Calculated properties

Hg1 Po1 (Pnnm) by r²SCAN+rVV10 => ρ$_{calc}$ 9.58 g/cm3, energy above the convex hull of competing phases 15 meV/atom, cohesive energy E$_c$ 1.63 eV/atom, total density of states (TDOS) at E$_F$ 0.02 per eV per atom; vs experiment: Hg1 Po1 (halite type, Fm-3m): density 11.1 g/cm³
O1 Si3 Y1 (P-3m1) by r2SCAN => enthalpy of formation -1.38 eV/atom
Ge2 In2 O7 (Fd-3m), temperature: 300 by Boltzmann equation in r²SCAN => direction-averaged lattice contribution to the thermal conductivity at room temperature from Boltzmann transport theory at the r2SCAN level 2.60 W m⁻¹ K⁻¹, lowest directional κ$_L$ at room temperature (r2SCAN) 2.60 W m⁻¹ K⁻¹, lattice thermal conductivity anisotropy ratio κ$_{max}$/κ$_{min}$ at room temperature (BTE, r2SCAN) 1.00, average phonon linewidth-to-frequency ratio at room temperature from the Boltzmann transport equation with r2SCAN 5.48 %, ratio of coherence conductivity κ$_c$ to total lattice thermal conductivity κ$_L$ at room temperature (BTE with the r2SCAN functional) 34.93 %
Ba4PbBi5 (Pmmm) by r²SCAN+rVV10 => magnetic moment per atom 0.00 Bohr magnetons per atom
Au1 Cl1 (I4$_1$/amd) by r2SCAN => atomic volume 25.9 Å3/atom
Ba8 Na1 O24 Sb7 (I-4m2) by r²SCAN+rVV10 => energy above the convex hull of competing phases 20 meV/atom
Hf1 O4 Pt1 (Pmn2$_1$) by r²SCAN, at 300 K with vibrations => V(300 K) from r2SCAN with phonon contributions 11.74 Å3/atom
Be1 Ru1 Si1 (Fdd2) by HSE06 => calculated min. direct gap 2.01 eV
Ga1 In2 Pd2 (P-3m1) by r2SCAN => width of the photon-energy range with indefinite permittivity 0.00 eV, chroma C* 1, CIE L* 80, a* value 0.00, yellowness (b*) 1, minimum plasma energy over polarizations 4.53 eV
O1 Ta5 Ti4 (Immm) by r2SCAN (remark: the magnetic order is undecided) => largest site-resolved magnetic moment 0.31 μB, saturation magnetization 0.00 T, absolute spin polarisation at the Fermi level 0.00 %, energy gain of the FM state over the most stable alternative spin configuration -3 meV per magnetic atom
rock-salt SnP (Fm-3m) by r2SCAN => enthalpy of formation 0.00 eV/atom
As7 Cs2 Li1 (R3m) by HSE06 => calculated min. direct gap 1.62 eV
Mg2 N2 O1 Ta1 (P-3m1) by r2SCAN => enthalpy of formation -1.83 eV/atom
Ge1 Se1 (C2/m) by HSE06 => calculated band gap 0.88 eV; vs experiment: Ge1 Se1 (Pnma): band gap 1.08 eV (indirect)
Co2TaGa (Fm-3m) by r2SCAN => ρ$_{calc}$ 11.85 g/cm3, energy above the convex hull of competing phases -111 meV/atom, cohesive energy E$_c$ 5.43 eV/atom, total density of states (TDOS) at E$_F$ 0.18 per eV per atom
As1 Cs2 Rb1 Te3(11-3) (C2/c) by r²SCAN+rVV10 => specific surface energy 0.30 J m-2